First-principles data

When the (001) surface of TlCl [Fm-3m] (12.7 Å film) is calculated with r2SCAN, the ionization potential is 5.8 eV.
When the (10-10) surface of potassium bismuth sulfide (KBiS2) [P-3m1, no. 164] (3.5 Å slab) is calculated with PBEsol, the surface energy γ is 0.5 J/m2.
When a (10-10) film of Rh2In2Sn (about 8 Å thick (on the ordered crystal's own axes), with Ga for the outermost In) is calculated with SOGGA, the vacuum work function is 4.5 eV.
When ordered Cs0.5Rb0.5Ag3TeS [Cm, no. 8] is calculated with HISS+SOC, the volume is 36 A^3/atom.
We ran PBEsol on In7GaGeP7 [P1, no. 1] (middle dopant pair) and found that its pair interaction energy E_int (negative values indicate attraction) is -0.001 eV.
We ran r2SCAN on a 2D form of ordered InTe0.25Se0.375S0.375 (remark: doubtful) and found that its ionization potential is 5.8 eV.
When a Ti_Bi center in a sheet of SrBiSe2F (site fraction 1/4) is calculated with optPBE-vdW (remark: doubtful), the vacuum work function is 4.6 eV.
When a N_C center in Y2MnAuC [P4/mmm, no. 123] (site fraction 1/6) is calculated with PBEsol, the mean density of states in a window of roughly ±0.4 eV centred on EF is 0.713 states/eV per atom, the total spin magnetic moment of the cell is 0.000 Bohr magnetons and the maximum local spin moment is 2.227 Bohr magnetons.
We ran optB86b-vdW on a film with its surfaces parallel to the (010) planes of TiNi5 (thickness t ≈ 10 Å) and found that its mean density of states in a window of roughly ±0.2 eV centred on EF is 1.136 states/eV per atom.
When a (1 0 0)-oriented ordered Rb0.2Na0.8I surface [C2/m, no. 12] (13.4 Å slab) is calculated with N12, the electron affinity is 2.4 eV.
When ordered CdGa4Sb4Te0.5S0.5 [Pm, no. 6] is calculated with PBEsol, the formation energy per atom is -0.2 eV per atom.
We ran r2SCAN+D3(BJ) on a (1 1 0)-oriented BaSrMgIn surface [F-43m, no. 216] (8.8 Å slab) and found that its surface energy γ is 0.6 J/m2.
We ran r2SCAN on a (0 1 0)-oriented BaZn2Sb2 surface [Pnma, no. 62] (9.0 Å slab) and found that its electron affinity is 2.9 eV.
When a Ru_V center in AlB2-type vanadium diboride (site fraction 1/8) is calculated with LDA, the mean density of states in a window of roughly ±0.4 eV centred on EF is 0.464 states/eV per atom.
When iridium monoboride (IrB) [P4/nmm, no. 129] is calculated with r2SCAN, the volume is 11 A^3/atom.
When a sheet of MoReS3Te [Pmn21] (1 layer) is calculated with HSE06+D3(BJ) (remark: doubtful: the differences between the cells may be largely numerical noise or rounding), the mean density of states in a window of roughly ±0.2 eV centred on EF is 0.466 states/eV per atom.
We ran r2SCAN on In substituting for Sn in ZnSnF6 [R-3] (1 in 4) and found that its total spin magnetic moment of the cell is 1 Bohr magnetons and its maximum local spin moment is 0.122 Bohr magnetons.
We ran LAK on Be3CuS4 [P-43m, no. 215] (remark: doubtful: it includes the strain energy of another functional's geometry) and found that its formation energy per atom is -0.9 eV per atom.
When a Cs_Rb center in RbK4CuO2Se [P4/mmm, no. 123] (site fraction 1/4) is calculated with SG4, the theoretical energy of the lowest unoccupied state relative to the highest occupied state is 1.173 eV.
We ran SevenNet-l3i5+D3(BJ) (machine-learned potential) on RbLiSnBr6 [P312, no. 149] and found that its formation energy per atom is -1.3 eV per atom.
When BaMnCoP2 [I-4m2, no. 119] is calculated with r2SCAN+rVV10, the mean density of states in a window of roughly ±0.4 eV centred on EF is 0.576 states/eV per atom.
When BaScAsO5 [C2/c, no. 15] is calculated with HISS, the theoretical largest energy gap near the Fermi level is 5.772 eV and the theoretical energy of the lowest unoccupied state relative to the highest occupied state is 5.772 eV.
We ran PBEsol on a (0 0 1)-oriented Fe4Pt2Pd3 surface [C2/m, no. 12] (15.3 Å slab) and found that its theoretical band gap is 0.0 eV.
When Ca4GeTe5 [I4, no. 79] is calculated with LDA (remark: doubtful), the electron effective mass m* is 0.36 m0.